crystal; space group; case; method; remark; conduction band minimum below the vacuum level [eV]
gamma-CuBr; F-43m; (110) surface, 15.8 Å film; DFT (PBEsol); doubtful: the cells may differ in a second way, such as a distortion that only some of them made, so their differences needn't come from the stated change; 4.24